gaseous AsFCl2 (name: dichlorofluoroarsine) was studied in ωB97X-D3(BJ), where its zero-point energy correction equals 0.136 eV.